compound, system, theory, remark, result
pristine (001) facet of anatase TiO2, "etch step CCl4(g) → CCl3 (near the surface, with no covalent bond to it) + Cl (on 1 Ti), with the surface's Ti-O and Ti-O parted, where the CCl3 is held as a cation (CCl4 breaking its C-Cl bond), 1.28 nm^2 surface supercell", rev-vdW-DF2//r²SCAN+rVV10, "not checked against measurements; the surface is metastable, as it has a lower form", "pre-reaction adsorption energy, negative for a bound state -0.48 eV; ΔE_rxn (separated reactants → product) 0.04 eV"
hydroxylated α-Al2O3(0001) surface bearing 15.3 bridging OH per nm², "reaction O-SiH(NMe2)2* + H2O → O-SiH(NMe2)(OH)* + HNMe2 (co-reactant's ligand exchange; following O-H* + SiH(NMe2)3 → O-SiH(NMe2)2* + HNMe2; the grafted Si is bonded to one O of the surface), slab area 1.37 nm² per cell", RPBE//r²SCAN+rVV10, not checked against measurements, adsorption energy prior to reaction (negative values indicate binding) -0.27 eV; ΔE from infinitely separated reactants to infinitely separated products -1.13 eV; relative energy of the adsorbed product state before desorption (separated reactants = 0) -1.08 eV; E_des of the gas-phase product -0.05 eV
α-cristobalite SiO2(101) with a single-silanol surface concentration of 4.9 × 10¹⁴ cm⁻², "reaction O-Zr(NMe2)3* + H2S → O-Zr(NMe2)2(SH)* + HNMe2 (co-reactant's ligand exchange; following O-H* + Zr(NMe2)4 → O-Zr(NMe2)3* + HNMe2; the grafted Zr is bonded to one O and one OH of the surface), slab area 1.63 nm² per cell", rev-vdW-DF2//r²SCAN+rVV10, not checked against measurements; the starting surface has a lower form, adsorption energy prior to reaction (negative values indicate binding) -0.51 eV; ΔE from infinitely separated reactants to infinitely separated products -0.06 eV; overall reaction energy at the most favourable site found (isolated reactants → isolated products) -0.46 eV; relative energy of the adsorbed product state before desorption (separated reactants = 0) -1.00 eV; E_des of the gas-phase product 0.94 eV
otherwise H-capped (11-20) surface of the 4H polytype of SiC, "reaction SiH3CH3(g) → SiH2CH3* + H* (dissociative adsorption; SiH2CH3 goes to the C atom and H to the Si atom) at two bonded surface atoms (bare Si and bare C), slab area 1.07 nm² per cell", HSE06-D3(BJ)//r²SCAN+rVV10, not checked against measurements, adsorption energy prior to reaction (negative values indicate binding) -0.73 eV; product energy relative to the isolated reactants -2.98 eV
H/Ge(111) at a coverage of one H on every top-layer Ge atom, "etch step (*Ge)GeF3 + HCl(g) → *GeH + GeClF3(g) (HCl breaking the last Ge-Ge back bond; once the site has reacted with 2 HF), supercell cross-section 1.25 nm²", rev-vdW-DF2//r²SCAN+rVV10, not checked against measurements, pre-reaction adsorption energy (negative = favorable) -0.30 eV
clean Al(111), "reaction TiCl4 → TiCl3* + Cl* (dissociative adsorption), periodic surface cell, 1.10 nm²", r²SCAN+rVV10, not checked against measurements; a structure isn't fully relaxed, "adsorption energy prior to reaction, negative for binding -1.15 eV"
β-Si3N4(0001) slab with 6.0 NH2 and 6.0 NH surface sites per nm², "reaction N-H* + GeF4 → N-GeF3* + HF (first ligand exchange), slab area 1.50 nm² per cell", RPBE//r²SCAN+rVV10, not checked against measurements, adsorption energy prior to reaction (negative values indicate binding) -0.46 eV; ΔE from infinitely separated reactants to infinitely separated products 0.02 eV; relative energy of the adsorbed product state before desorption (separated reactants = 0) 0.16 eV; E_des of the gas-phase product -0.14 eV
clean GaN (10-10) facet, "reaction B(C2H5)3(g) → B(C2H5)2* + C2H5* (dissociative adsorption; B(C2H5)2 goes to the N atom and C2H5 to the Ga atom) at two top atoms that face each other across a trough (bare Ga and bare N), periodic surface cell, 1.32 nm²", r²SCAN+rVV10, not checked against measurements, "adsorption energy prior to reaction, negative for binding -1.65 eV; reaction energy ΔE, separated reactants → product -1.88 eV"
clean monoclinic HfO2 (-111) surface, "reaction AlCl3 → AlCl2* + Cl* (dissociative adsorption), slab area 1.31 nm² per cell", HSE06-D3(BJ)//r²SCAN+rVV10, not checked against measurements, adsorption energy prior to reaction (negative values indicate binding) -3.78 eV; product energy relative to the isolated reactants -3.79 eV
otherwise saturated H/Si(001)-(2×1) surface, "reaction PCl3(g) → PCl2* + Cl* (dissociative adsorption) at the two atoms of one dimer (bare Si and bare Si), slab area 2.36 nm² per cell", HSE06-D3(BJ)//r²SCAN+rVV10, not checked against measurements, adsorption energy prior to reaction (negative values indicate binding) -1.18 eV; product energy relative to the isolated reactants -3.38 eV
CaF2(111), "ligand transfer F* + SiCl2(CH3)2 → Cl* + SiFCl(CH3)2, which hands Cl to a top Ca atom (originally bonded to 7 F), 1.52 nm² cell", ωB97M-V//r²SCAN+rVV10, not checked against measurements, "pre-reaction adsorption energy, negative for a bound state -0.47 eV; ΔEr from isolated reactants to desorbed products -0.66 eV; reaction energy with products still adsorbed, relative to the separated reactants -1.20 eV; desorption energy of the volatile product 0.54 eV"
HfF4(100) surface, "ligand transfer F* + SiCl4 → Cl* + SiFCl3, which hands Cl to a top Hf atom (originally bonded to 6 F; already with 1 Cl in place of as many F), 1.52 nm^2 surface supercell", ωB97M-V//r²SCAN+rVV10, not checked against measurements, "pre-reaction adsorption energy, negative for a bound state -0.62 eV; ΔEr from isolated reactants to desorbed products -0.05 eV; reaction energy with products still adsorbed, relative to the separated reactants -0.57 eV; desorption energy of the volatile product 0.52 eV"
"Si0.5Ge0.5(100)-(2×1), with one Cl on each dimer atom", "etch step (*Ge)(*Si)GeCl2 + Cl(g) → (*Ge)GeCl3 + *Si• (Cl• breaking the Ge-Si back bond, from the Ge side; once the site has reacted with 1 Cl2), at a site where one Ge atom starts bonded to Cl at 2.18, Cl at 2.27, Si at 2.44, Ge at 2.53 Å, 1.22 nm² cell", HSE06-D3(BJ)//r²SCAN+rVV10, not checked against measurements; includes the strain of a crowded layer; one random arrangement of the alloy; without the halogen atom's spin-orbit coupling, "pre-reaction adsorption energy, negative for a bound state -0.33 eV"
InF3(01-12) surface, "ligand transfer F* + BBr3 → Br* + BFBr2, which hands Br to a top In atom (originally bonded to 6 F), 1.17 nm^2 surface supercell", r²SCAN+rVV10, not checked against measurements, "pre-reaction adsorption energy, negative for a bound state -1.62 eV; ΔEr from isolated reactants to desorbed products -1.19 eV; reaction energy with products still adsorbed, relative to the separated reactants -1.28 eV"
clean Ni(111), "etch step CH3Cl(g) → CH3 (on 3 Ni) + Cl (on 3 Ni) (CH3Cl breaking its C-Cl bond), 0.83 nm^2 surface supercell", rev-vdW-DF2//r²SCAN+rVV10, not checked against measurements, "pre-reaction adsorption energy, negative for a bound state -0.47 eV; ΔE_rxn (separated reactants → product) -1.87 eV"
"a-Si2N2O with coverages of 1.7 nm⁻² for NH2, 3.4 nm⁻² for OH and 3.4 nm⁻² for NH", "etch step (*NH)(*O)SiF2 + H2O(g) → (*NH)SiF2(OH) + *OH (H2O breaking the Si-O back bond; once the site has reacted with 1 HF), reacting Si with initial Si–F 1.58, 1.60 Å, Si–O 1.62 Å and Si–N 1.68 Å, 1.62 Å bond cleaved, 1.18 nm² supercell", r²SCAN+rVV10, "not checked against measurements; one patch of a glass that a learned potential made; one site of one small amorphous model; the surface is metastable, as it has a lower form", pre-reaction adsorption energy (negative = favorable) -0.69 eV